{"formula": "rutile-type TiO2", "case": "(101) film strained 50% of the way to the lattice of SnO2, space group P1, the ideal rutile cell's axes, single domain at 0 K and fixed strain", "xc": "PBEsol", "remark": "the same calculation in r2SCAN+rVV10 missed its lab check; undoped rutile TiO2 comes out much too soft", "smallest principal component of the static permittivity tensor": 121, "principal static dielectric constant ε2 (ε1 ≤ ε2 ≤ ε3)": 141, "highest principal value of the static permittivity tensor": 471}
{"formula": "gas-phase dissociation Mo(iPrCp)H2⁺ (rearranged) → MoH2⁺ (rearranged) + iPrCp", "xc": "ωB97M-V//ωB97X-D3(BJ)", "remark": "not checked against measurements", "E_diss at 0 K [eV]": 4.18}
{"formula": "amorphous InGaZnO4 of low density (5.24 g/cm³)", "case": "O atom (bonded to 1 In, 1 Ga and 1 Zn; 2.57 Å from the defect) at interstitial H (charge -1; as a hydroxyl; nearest metals Zn at 2.5 Å, Ga at 2.5 Å, In at 2.6 Å, In at 2.7 Å and Zn at 3.0 Å)", "xc": "LAK on r²SCAN geometries", "remark": "such values missed their lab check; a learned potential made the glass; metals trap two of the electrons, and in HSE06 such forms are almost never as stable as charge +1; includes a lasting rearrangement of the glass", "¹⁷O quadrupole coupling constant (C_Q) [MHz]": 3.25}
{"formula": "SiO2 on the (110) surface of Si0.75Ge0.25 constrained in plane to the silicon lattice", "case": "Si atom (bonded to 4 Si at 2.38 to 2.54 Å; 1.4 Å from the defect's centre; 0.3 Å into the Si0.75Ge0.25 from the interface) at an O vacancy (charge 0; 0.9 Å into the amorphous SiO2 from the interface) in a stack", "xc": "r²SCAN ΔSCF on HSE06 geometries", "remark": "atoms' shifts narrowly missed their lab check; one small model of the interface; the frozen core made Si's shifts 12% too large in test molecules", "Si 2p chemical shift relative to the same atom in the absence of the defect [eV]": -0.63}